| Crystal | System | Method | Work function Φ [eV] |
|---|---|---|---|
| TiSn2Se6 | 2D sheet, uniaxial strain of -1.5% parallel to the shortest primitive vector | PBE | 5.65 |